First-principles data

Within DFT-r2SCAN, HfZrInC (P-3m1) is found to have a Vzz at the Hf nucleus of 10.9 ×10²¹ V/m², an EFG asymmetry parameter η at the Hf site of 0.00, a magnitude of the Hf quadrupole coupling constant of 885 MHz, a maximum hafnium nuclear quadrupole resonance (NQR) frequency of 190 MHz, a Vzz at the Zr nucleus of 4.89 ×10²¹ V/m² and an EFG asymmetry parameter η at the Zr site of 0.00.
Within r2SCAN+rVV10, Rb2Y2HfS6 (C2/m) is found to have a Vzz at the Rb nucleus of -6.09 ×10²¹ V/m², an EFG asymmetry parameter η at the Rb site of 0.15, a magnitude of the Rb quadrupole coupling constant of 19.7 MHz, a maximum rubidium nuclear quadrupole resonance (NQR) frequency of 9.87 MHz, a Vzz at the Y nucleus of 2.13 ×10²¹ V/m² and an EFG asymmetry parameter η at the Y site of 0.14.
CoMn5O12 (C2/m, #12) was studied in r2SCAN+U+rVV10, where its Vzz at the Co nucleus equals 12.1 ×10²¹ V/m², its EFG asymmetry parameter η at the Co site equals 0.00, its magnitude of the Co quadrupole coupling constant equals 123 MHz and its maximum cobalt nuclear quadrupole resonance (NQR) frequency equals 26.4 MHz.
Within DFT-r2SCAN, NaNb3O8 (Pmmn) is found to have a Vzz at the Na nucleus of -0.56 ×10²¹ V/m², an EFG asymmetry parameter η at the Na site of 0.36, a magnitude of the Na quadrupole coupling constant of 1.41 MHz and a maximum sodium nuclear quadrupole resonance (NQR) frequency of 0.721 MHz.
Within r2SCAN+rVV10, AgAlGeSe4 (I-4, #82) is found to have a Vzz at the Ge nucleus of 1.47 ×10²¹ V/m², an EFG asymmetry parameter η at the Ge site of 0.00, a magnitude of the Ge quadrupole coupling constant of 6.95 MHz, a maximum germanium nuclear quadrupole resonance (NQR) frequency of 1.16 MHz, a Vzz at the Se nucleus of 29.1 ×10²¹ V/m² and an EFG asymmetry parameter η at the Se site of 0.63.
SnVS3 (Pnma, #62) was studied in r2SCAN+rVV10, where its Vzz at the Sn nucleus equals 7.26 ×10²¹ V/m², its EFG asymmetry parameter η at the Sn site equals 0.93, its Vzz at the V nucleus equals 2.43 ×10²¹ V/m², its EFG asymmetry parameter η at the V site equals 0.29, its magnitude of the V quadrupole coupling constant equals 3.06 MHz and its maximum vanadium nuclear quadrupole resonance (NQR) frequency equals 0.650 MHz.
Within DFT-r2SCAN, CeHgF6 (Fm-3m, #225) is found to have a Vzz at the Ce nucleus of 0.00 ×10²¹ V/m², a Vzz at the Hg nucleus of 0.00 ×10²¹ V/m², a Vzz at the F nucleus of 8.59 ×10²¹ V/m² and an EFG asymmetry parameter η at the F site of 0.00.
Within DFT-r2SCAN, Ni2RhS4 (P-1) is found to have a Vzz at the Ni nucleus of -5.85 ×10²¹ V/m², an EFG asymmetry parameter η at the Ni site of 0.26, a magnitude of the Ni quadrupole coupling constant of 22.9 MHz, a maximum nickel nuclear quadrupole resonance (NQR) frequency of 11.6 MHz, a Vzz at the Rh nucleus of -2.19 ×10²¹ V/m² and an EFG asymmetry parameter η at the Rh site of 0.63.